Calculated properties

B interstitial in the (211) twin boundary of WSi₂ with the C11b structure, 0.85 nm² per solute atom by PBEsol (remark: not checked against measurements) => Rice-Wang change in work of separation per solute atom, solute left in its as-cleaved position (negative if embrittling) -0.41 eV
gaseous GeMe(OMe), name: methoxo(methyl)germanium by ωB97M-V without VV10//ωB97X-D3(BJ) => permanent dipole moment 0.58 D
CH3CH(CH3)OH adsorbed on Ru(0001) by rev-vdW-DF2 => minimum bond length from adsorbed-species oxygen to surface ruthenium 2.26 Å, intra-adsorbate C–C bond length 1.51 Å, C–O bond distance in the adsorbate 1.47 Å
α-cristobalite SiO₂(101) surface with 4.9 single silanol groups per nm², O atom (in C3H9O3Si; bonded to O and Si; accepting an H bond from O) of the adsorbed product of the step O-SiMe3* + O3 → O-SiMe2(OOOMe)* (earlier: SiMe3(NMe2) binds at O-H and loses NMe2 as HNMe2), adsorbate coverage of 0.61 per nm² by r²SCAN ΔSCF on r²SCAN+rVV10 geometries (remark: its lab check passed, but had no case like this; the product may have lower forms) => O 1s core-level shift excluding final-state screening, relative to the same line of the substrate 1.61 eV
gaseous CBr⁺, singlet, cation of: bromomethylidyne radical by ωB97X-D3(BJ) => internuclear separation R(C–Br) 1.686 Å
monoclinic hafnium(IV) oxide in #14, Nᵢ defect, total magnetization (μB): 1 for q = 0, 0 for q = -1 by HSE06 (remark: such barriers missed their lab check, and real ones can be far lower) => classical activation energy for electron capture at charge 0, from the CC diagram 0.46 eV, Marcus barrier height for electron trapping at the defect with charge 0 0.33 eV
In-Ga-Zn oxide (amorphous, 1:1:2 metal atomic ratio), O atom (bonded to 1 Ga and 2 Zn at 1.83 to 1.95 Å), quenched structure 4, no defects by HSE06 on r²SCAN geometries (remark: such values missed their lab check; a learned potential made the glass) => C_Q (e²qQ/h) of ¹⁷O 5.19 MHz
H-modified Mo(110) (3.6 H nm⁻² added to the bare surface), recoil ejection of Mo from the surface, kick along the outward normal to the Mo atom, which has 10 Mo-Mo and 1 Mo-H bonds to the surface and lies 1.07 Å below the highest atom, 0.84 nm² cell at 0 K, one trajectory after a recoil of 8.206 eV by r²SCAN molecular dynamics => kinetic energy of the molybdenum atom's motion normal to the surface at 134.99 fs into the trajectory 1.06 eV, kinetic energy of the molybdenum atom's motion normal to the surface at 172.39 fs into the trajectory 0.72 eV, kinetic energy of the molybdenum atom's motion normal to the surface at 216.39 fs into the trajectory 0.55 eV
B–O bond cleavage in the borosilicate glass cluster model [B(OH)F₂-OSiH₃]⁻ by HF₂⁻ in aqueous solution, dissociative reaction path, 1 M etchant, 3 added explicit waters by ωB97M-V/SMD//B3LYP-D4 (remark: this method missed its lab check; the change with temperature is unreliable; continuum solvation is poor at so high a charge; rough, as its top isn't a saddle) => largest free energy barrier at 80 °C measured from the reactants or any preceding minimum 94.5 kJ mol⁻¹, per-bond log10 TST rate (rate in s⁻¹) for 1 M etchant at T = 80 °C -1.1
Al in Fm-3m, Mo on Al's site by PBEsol (remark: this method missed its lab check) => formation energy relative to the unstrained crystal at -1.5% hydrostatic volume strain -38 meV, formation energy relative to the unstrained crystal at +1.5% hydrostatic volume strain 40 meV, formation energy shift under -2% in-plane biaxial strain on (111) -59 meV, formation energy shift under +2% in-plane biaxial strain on (111) 69 meV, change in defect formation energy at -1% strain under uniaxial stress along [100] -8 meV, change in defect formation energy at +1% strain under uniaxial stress along [100] 10 meV
fluorinated m-HfO₂(1̄11), F areal density 18.3 × 10¹⁴ cm⁻², reaction Hf(hfac)* + F* + Hhfac(g) → Hf(hfac)2* + HF(g) at a top Hf atom (originally bonded to already come out onto the surface, 6.3 Å from its site, and has 6 F), for a reconstructed variant of the surface, lateral cell area 1.31 nm² by HSE06-D3(BJ)//r²SCAN+rVV10 (remark: not checked against measurements; crowded by its periodic images; the surface has many rebuilt forms, and lower ones may exist; the surface is metastable, as it has a lower form) => ΔE of ligand uptake -0.94 eV
HfO₂ (polar orthorhombic Pca2₁) doped with Ca on 3.12% of the cation sublattice and charge-balanced by vacancies on 1.56% of O sites, (001) layer under equibiaxial strain of +3%, one Hf₃₁CaO₆₃ special quasi-random cell, domain-wall-free switching with interchange of spacer and polar sublayers by r²SCAN+rVV10 (remark: this method missed its lab check; the path passes a structure below both polar states; real films switch at far lower fields) => forward intrinsic coercive field (maximum-slope estimate from the switching path) 29.4 MV/cm, homogeneous-switching coercive field from the path's steepest slope, backward 32.7 MV/cm
Mo/Cu(111) (single adatom, 1.5% biaxial tensile strain) by PBEsol (remark: the same calculation in r2SCAN+rVV10 missed its lab check on metal adatoms) => energy of adsorption from the free atom (negative for stable adsorption) -2.879 eV
the reaction cyclo[CCCH2CHCHCHCH2CH]* → cyclo[CCCH2CHCHCCH2CH]* + H* on Rh(211) by RPBE//rev-vdW-DF2 (remark: not checked against measurements) => reaction energy at infinite separation of the adsorbed species 0.77 eV
γ-indium(II) selenide, Taᵢ defect by DD-RSH-CAM (remark: a lower state may be missing; spin-orbit coupling matters here, and is left out; less sure for a partly filled d or f shell; this method missed its lab check) => (2+/0) CTL above the VBM 1.19 eV, (2+/0) CTL below the CBM 0.26 eV, (0/-) CTL above the VBM 1.31 eV, (0/-) CTL below the CBM 0.14 eV
the gas-phase reaction AlCl(NMe2)2 → Al(NMe2)2 + Cl by CCSD(T)//PBE0-D3(BJ) (remark: not checked against measurements) => bond dissociation enthalpy (BDE) at 298 K 504.8 kJ mol⁻¹